Calculated properties

DFT-PBEsol predicts that CoSc2Mg (P4/mmm, no. 123) has a magnetic moment of 0.11 μB per atom.
DFT-r2SCAN gives In4Ti7 (R-3m, no. 166) (ε_[0001] = +1%, uniaxial) (remark: doubtful) a magnetic moment of 0.64 μB per atom.
AM05+SOC predicts that BaSrMnVO6 (F-43m) has a magnetic moment of 0.21 μB per atom.
LDA+U predicts that Sn2FeMn3F12 (C2, no. 5) has a magnetic moment of 1.06 μB per atom.
HSEsol gives ordered Co2Si0.5Ge0.5 (Pmc21, no. 26) (remark: doubtful: the cell isn't fully relaxed) a magnetic moment of 0.94 μB per atom.
optB86b-vdW predicts that SnU (R-3m, no. 166) has a magnetic moment of 1.06 μB per atom.
DFT (LDA) predicts that Zn6CuMn (P4/mmm, no. 123) has a magnetic moment of 0.36 μB per atom.
DFT-r2SCAN predicts that Ni2Pd (C2/m, no. 12) (at the lattice parameters of CoNi2) has a magnetic moment of 0.59 μB per atom.
HSE06+D3(BJ) gives Nb2Cu3S8 (P-3m1, no. 164) (at the lattice parameters of Pd3Nb2S8) a magnetic moment of 0.23 μB per atom.
TM predicts that VTi2WO8 (P2/m, no. 10) has a magnetic moment of 0.17 μB per atom.
DFT-PBEsol predicts that NiYb2BaO5 (Immm, no. 71) (ε_[001] = +1.5%, uniaxial) (remark: 4f moments left out) has a magnetic moment of 0.12 μB per atom.
rVV10 predicts that Ru2CoSb (Fm-3m, no. 225) (+1% (111) biaxial strain) has a magnetic moment of 0.64 μB per atom.
DFT (LDA) predicts that C12H12Br2Cl2CuN2 (P-1) has a magnetic moment of 0.03 μB per atom.
LAK gives FeCo7 (Fm-3m) a magnetic moment of 1.93 μB per atom.
DFT-HSE06 gives Ag3Mn (I4/mmm, no. 139) (at the lattice parameters of MnPd3) a magnetic moment of 1.13 μB per atom.
DFT-PBEsol predicts that Pd9Fe2Mg (I4/mmm, no. 139) has a magnetic moment of 0.69 μB per atom.